Computed values

MACE-MPA-0 (machine-learned potential) predicts that Ag$_5$In$_3$O$_4$ (C2/m) has a min. optical phonon freq. at Γ (imag. as negative) of -53.15 1/cm. PET-MAD-S 1.6 (machine-learned potential) gives HfTa3Si2Ge2 (Pm) a min. optical phonon freq. at Γ (imag. as negative) of 98.56 1/cm. GGA-PBE gives Al$_4$P$_2$AsSb (Pmm2) (under an applied pressure of 1.5 GPa) a min. optical phonon freq. at Γ (imag. as negative) of 69.40 1/cm. GGA-PBEsol gives Ti$_2$Zr (P6/mmm) a min. optical phonon freq. at Γ (imag. as negative) of 99.41 1/cm. SevenNet-0 (machine-learned potential) gives MnAgAl4 (I4/mmm) a min. optical phonon freq. at Γ (imag. as negative) of -86.62 1/cm. PET-OMAD-S (machine-learned potential) predicts that Cd8Se7Te (C2/m) has a min. optical phonon freq. at Γ (imag. as negative) of 24.63 1/cm. PET-OMat-S (machine-learned potential) gives Zn$_3$MgO$_4$ (P3m1) (-1.2% (11$\bar{2}$0) biaxial strain) a min. optical phonon freq. at Γ (imag. as negative) of 73.30 1/cm. MACE-MPA-0 (machine-learned potential) predicts that ZrNb5C6 (C2/m) has a min. optical phonon freq. at Γ (imag. as negative) of 135.6 1/cm. PET-OMAD-S (machine-learned potential) gives ZnHgSSe (R3m) ([0001] axis strained uniaxially by -2.4%) a min. optical phonon freq. at Γ (imag. as negative) of 31.02 1/cm. GGA-PBEsol gives SnPbSbCl (R3m) a min. optical phonon freq. at Γ (imag. as negative) of 58.24 1/cm. CHGNet 0.3.0 (machine-learned potential) gives hexagonal WC (P-6m2) a min. optical phonon freq. at Γ (imag. as negative) of 373.3 1/cm. PET-MAD-S 1.6+D3(BJ) (machine-learned potential) gives HgCdI$_4$ (C2/m) a min. optical phonon freq. at Γ (imag. as negative) of 31.68 1/cm. LDA predicts that AlTlNi$_2$ (P4/mmm) has a min. optical phonon freq. at Γ (imag. as negative) of -34.77 1/cm. r²SCAN predicts that BaSr2Zr3O9 (P-3m1) (on the lattice of BaSr2Ti3O9) has a min. optical phonon freq. at Γ (imag. as negative) of -232.3 1/cm. PBEsol+D3(BJ) predicts that zinc-blende GaP (F-43m) (-3% biaxial strain in the (001) plane) has a min. optical phonon freq. at Γ (imag. as negative) of 387.7 1/cm. GGA-PBEsol predicts that NiAs$_2$ (Fm$\bar{3}$m) has a min. optical phonon freq. at Γ (imag. as negative) of 169.0 1/cm. PET-OMat-S+D3(BJ) (machine-learned potential) gives WS$_2$ (P6$_3$/mmc) a min. optical phonon freq. at Γ (imag. as negative) of 22.89 1/cm. r²SCAN gives Al$_6$WTi (P4/mmm) a min. optical phonon freq. at Γ (imag. as negative) of 136.9 1/cm. GGA-PBEsol gives Hf2CN (P4/mmm) (-2.4% biaxial strain in the (001) plane, other dimensions held) a min. optical phonon freq. at Γ (imag. as negative) of 165.6 1/cm. MACE-MPA-0 (machine-learned potential) predicts that SrCa2Cu3O6 (Cmmm) has a min. optical phonon freq. at Γ (imag. as negative) of 91.13 1/cm. PET-MAD-S 1.6 (machine-learned potential) predicts that K2PbWF12 (Cmmm) has a min. optical phonon freq. at Γ (imag. as negative) of -50.53 1/cm. MACE-MPA-0 (machine-learned potential) gives SbGaAl$_2$N$_4$ (Pm) a min. optical phonon freq. at Γ (imag. as negative) of 78.81 1/cm. rigid-ion Morse (force field) gives cassiterite (SnO$_2$) (+1.6% strain along the [001] axis, no transverse cell relaxation) a min. optical phonon freq. at Γ (imag. as negative) of 169.6 1/cm. LDA predicts that AlGa$_2$ScO$_6$ (R3) has a min. optical phonon freq. at Γ (imag. as negative) of 179.5 1/cm.